r2SCAN gives Cu2 S1 Se1 Te1 Zr1 (C2/m, monoclinic) a hole mass (along b) of 0.20 m_e, a hole mass (at 30° from [10−1]) of 1.2 m_e and a hole mass (at 22° from [101]) of 1.9 m_e. r2SCAN+rVV10 predicts that Au2 Cs2 Se4 Th1 (C2/m, monoclinic) has a hole mass (along b) of 0.23 m_e, a hole mass (at 2° from a) of 1.4 m_e and a hole mass (at 2° from the normal to the ab plane) of 43 m_e. r2SCAN gives F6 Na1 Rb1 Sn1 (P-31c, trigonal) a hole mass (along c) of 48 m_e. r2SCAN+U gives Ag2 Co1 F8 Tl1 (P2/m, monoclinic) a hole mass (at 5° from [10−1]) of 6.9 m_e, a hole mass (at 2° from [101]) of 14 m_e and a hole mass (along b) of 15 m_e. r2SCAN+U gives perovskite YCrO3 a hole mass (along a) of 3.4 m_e, a hole mass (along c) of 4.0 m_e and a hole mass (along b) of 4.3 m_e. r2SCAN+rVV10 predicts that Br6 Ce1 Cs1 Li1 (P-31c, trigonal) has a hole mass (in the ab plane) of 8.0 m_e and a hole mass (along c) of 26 m_e. r2SCAN predicts that O12 P3 Sb1 Zr1 (R3c, rhombohedral) has a hole mass (in the ab plane) of 8.8 m_e and a hole mass (along c) of 5.2 m_e. r2SCAN+rVV10 predicts that K3Pr2SmSe6 (C2/m) has a hole mass (along b) of 0.55 m_e, a hole mass (along a) of 0.55 m_e and a hole mass (normal to the ab plane) of 2.6 m_e. r2SCAN gives Cu2 Hg1 O4 (I41/amd, tetragonal) a hole mass (in the ab plane) of 2.4 m_e and a hole mass (along c) of 1.9 m_e. r2SCAN+rVV10 predicts that C24H26Cl2N4O12 (P2/c, monoclinic) has a hole mass (along c) of 22 m_e and a hole mass (along b) of 48 m_e. r2SCAN+rVV10 predicts that Li1 Pa1 Rb2 Te4 (P2/m, monoclinic) has a hole mass (along a) of 1.3 m_e, a hole mass (normal to the ab plane) of 1.9 m_e and a hole mass (along b) of 3.0 m_e. r2SCAN+rVV10 gives Na2 Sr1 Te4 U1 (I-4m2, tetragonal) a hole mass (in the ab plane) of 3.1 m_e and a hole mass (along c) of 15 m_e.